First-principles data

Task: estimate the G0W0 from r2SCAN (with r2SCAN's spin-orbit coupling added) result for antifluorite dipotassium hexachloroplatinate.
Answer: calculated G0W0+SOC direct band gap 4.03 eV and calculated ΔEg (direct minus fundamental, SOC-corrected G0W0) 0.00 eV

Q: What does r2SCAN give for LiGd2S3 (space group C2/c)?
A: The ρ_calc is 5.45 g/cm3, the E_hull (compound itself excluded from the hull) is 15 meV per atom, the cohesive energy is 5.22 eV atom⁻¹ and the total density of states (TDOS) at EF is 0.29 per eV per atom.